Calculated properties

1. rhombohedral Al3 Ni1 Pt2 (space group R3m): DFT (PBEsol) C33 203.2 GPa, C44 26.25 GPa, Poisson's ratio (Voigt–Reuss–Hill average) 0.434, longitudinal sound speed in the polycrystalline material 4.395 km/s, transverse acoustic velocity vT in polycrystalline form 1.503 km/s, ΘD (elastic) 200.6 K
2. triclinic As1 F1 O1 (space group P-1): HSE06+D3 lowest q = 0 optical phonon frequency ν_opt (minus sign if imaginary) 84.73 cm-1
3. hexagonal Au2 In1 Sc1 Si2 (space group P-6m2): DFT (r2SCAN) volumetric mass density 9.214 g/cm^3, avg. NN distance rNN 2.631 Å, lattice constant a 4.212 Å, c 7.153 Å, avg. NN distance at the In site (14 neighbors) 3.182 Å
4. monoclinic Ag1 Au1 S2 (space group C2/m), uniaxial [100] strain of -1%: HSE06+D3(BJ) average volume per atom 19.6 Å^3/atom
5. hexagonal As2 Cu1 Li1 Sr2 (space group P-6m2): DFT (PBEsol) ΘD (elastic) 336.2 K
6. tetragonal Ni2 Pd1 Si2 (space group P4/mbm): DFT (PBEsol) lowest q = 0 optical phonon frequency ν_opt (minus sign if imaginary) 45.74 cm-1, basal-plane ρe-ph at 300 K 18.38 micro-ohm cm, ρc (phonon-limited, 300 K) 22.80 micro-ohm cm, λe-ph 0.141, conduction-electron mean free path at 300 K 17.09 nm
7. tetragonal Mg2 S1 Se1 (space group I-42d): HSE06+BSE n at 589 nm including e–h interaction 2.303
8. Zr2NbCo2 (space group Immm), +3.6% biaxial strain in the (001) plane, other dimensions held: OFR2 density of states within about 0.2 eV of the Fermi energy 0.944 states/eV per atom
9. wurtzite ZnTe (space group P63mc), +1.2% biaxial strain in the (10-10) plane: DFT (r2SCAN) static relative permittivity 10.4 [observed: unstrained ZnTe (zincblende, F-43m): static permittivity = 10.4]
10. monoclinic Mo3 S4 Se2 (space group Cm): optB88-vdW (remark: doubtful: it includes the strain energy of another functional's geometry) heat of formation -0.73 eV/atom
11. orthorhombic F6 N1 O2 V1 (space group Cmmm): DFT (LDA) heat of formation -2.10 eV/atom
12. Zr3Cu2 (space group I4/mmm): r2SCAN+SOC heat of formation -0.09 eV/atom
13. orthorhombic Nb1 Ru2 Ta2 W1 (space group Cmmm), under 20 GPa: DFT (r2SCAN) average volume per atom 15.0 Å^3/atom
14. h-boron nitride: DFT (LDA) calculated band gap 3.99 eV [observed: band gap = 6.0 eV (hexagonal)]
15. trigonal As1 Ga1 Sr1 (space group P3m1): DFT (PBEsol) calculated band gap 0.17 eV
16. Cs3RbS2 (space group P-4m2), at 1 GPa: PBE0-1/3 calculated minimum direct band gap 4.226 eV